Calculated properties

When a sheet of WMoS2Te2 (P2/m) (1 layer) is calculated with optB88-vdW (remark: doubtful), the ionization energy is 4.49 eV.
When AlIn2N3(11-20) surface (P-3m1) (7.9 Å film) is calculated with HISS, the ionization energy is 5.05 eV.